* Ba2ReH7 (Cm), (001) plane strained biaxially by -0.8%: WC calculated minimum direct band gap 1.565 eV
* Ti2Pt2NiCuAl2 (P-4m2), at p = 5 GPa: DFT (PBEsol) density of states within about 0.2 eV of the Fermi energy 0.630 states/eV per atom
* HfMoCN (Pmn2_1): DFT (PBEsol) Debye temperature from elastic constants 564.0 K
* HfZrMo2N4 (P2/m): DFT (PBEsol) Debye temperature from elastic constants 673.2 K
* CsRbCaH4 (I4mm): PBEsol+D3(BJ) average volume per atom 20.3 Å^3/atom
* BaSr2Ca3Si2Cl4 (C2): HSE06 hybrid DFT average volume per atom 30.5 Å^3/atom
* ordered Hf0.25Zr0.75N (Pm-3m): DFT (PBEsol) density of states within about 0.2 eV of the Fermi energy 0.322 states/eV per atom, isotropic shear modulus μ (Hill approximation) 164.4 GPa, modulus of elasticity (Hill average) 411.0 GPa, C11 612.0 GPa, C12 105.4 GPa, C44 122.2 GPa
* Ti2TaMoNb2C6 (C2), (001) biaxial strain, ε_∥ = -1.5%, ε_⊥ = 0: r2SCAN meta-GGA density of states within about 0.4 eV of the Fermi energy 0.314 states/eV per atom, energy difference ΔE with respect to the unstrained lattice 11.53 meV per atom, average in-plane stress (tensile positive) -11.92 GPa
* La4AgAl (P4/mmm): r2SCAN meta-GGA density of states within about 0.4 eV of the Fermi energy 1.129 states/eV per atom
* V5Pt (Cmmm): HISS calculated energy band gap 0.00 eV
* RaSrF2 (R-3m): r²SCAN+rVV10 ΔE_f -3.08 eV/atom
* ordered Cd0.25Hg0.75Te (I-42m), [001], [110] shear strain component = +2.25%: r2SCAN meta-GGA lowest zone-centre optic mode frequency (negative when imaginary) 18.02 cm^-1